Simulation summary

1T-PtS2, Na at the Pt position, 1/9 substitution / PBE0 / calculated largest E_g near the Fermi energy: 0.449 eV / calculated HOMO-LUMO energy gap ΔE_HL: 0.000 eV; vs observed: undoped PtS2 (P-3m1): band gap 0.95 eV
PdAuSn6Sb2 (C2), (100) surface, 11.6 Å film / HSE06 hybrid DFT (remark: doubtful: it includes the strain energy of another functional's geometry) / γ_surf: 0.34 J/m²